HSE06+D3 gives a neutral Se vacancy in InSb3Se6 in P21/m (Se-rich) a defect formation energy of 1.6 eV.

r2SCAN meta-GGA gives a neutral vacancy on the O sublattice in barium tantalum oxide (Ba2Ta15O32) in R-3 (O-rich chemical potentials) a defect formation energy of 6.0 eV.

r²SCAN+rVV10 predicts that a neutral Cu vacancy in Cu2HgGeTe3S in Cm (Cu-rich) has a defect formation energy of 0.3 eV.

r2SCAN meta-GGA gives a neutral Cu vacancy in PrCu4Ag in F-43m (Cu-rich) a defect formation energy of 0.9 eV.

r²SCAN+rVV10 predicts that a neutral vacancy on the Se sublattice in Ag2HgGeSe4 in Pmn2_1 (Se-rich chemical potentials) has a defect formation energy of 1.4 eV.

r2SCAN meta-GGA gives a neutral vacancy on the O sublattice in lanthanum yttrium scandium oxide (La3YSc4O12) in Pm (O-rich chemical potentials) a defect formation energy of 6.9 eV.

r²SCAN+U predicts that a neutral vacancy on the O sublattice in titanium vanadium oxide (TiV2O4) in Cmmm (O-rich chemical potentials) has a defect formation energy of 6.0 eV.

r2SCAN meta-GGA predicts that a neutral Cu vacancy in YCuTe2 in P3m1 (Cu-rich) has a defect formation energy of -0.1 eV.

HSE06 hybrid DFT predicts that a neutral vacancy on the O sublattice in SnGe2O6 in C2/c (O-rich chemical potentials) has a defect formation energy of 3.2 eV.

r²SCAN+U gives a neutral vacancy on the O sublattice in Cu2CoB2O6 in P2_1/c (O-rich chemical potentials) a defect formation energy of 3.5 eV.

r2SCAN meta-GGA predicts that a neutral vacancy on the Ta sublattice in wolframite indium tantalate (Ta-rich chemical potentials) has a defect formation energy of 16.1 eV.

r²SCAN+rVV10 gives a neutral vacancy on the Te sublattice in La3SbTe2 in Immm (Te-rich chemical potentials) a defect formation energy of 4.6 eV.

r2SCAN meta-GGA gives a neutral Cu vacancy in Cu3AlSe4 in I-42m (Cu-rich) a defect formation energy of 1.3 eV.

r2SCAN meta-GGA predicts that a neutral vacancy on the Cu sublattice in copper niobium telluride (Cu3NbTe4) in I-42m (Cu-rich chemical potentials) has a defect formation energy of 0.3 eV.

r²SCAN+rVV10 predicts that a neutral Zn vacancy in Ca4Ag3Zn in Pmm2 (Zn-rich) has a defect formation energy of 0.7 eV.

r²SCAN+rVV10 gives a neutral vacancy on the Ag sublattice in CuAu-type silver indium sulfide (Ag-rich chemical potentials) a defect formation energy of 0.9 eV.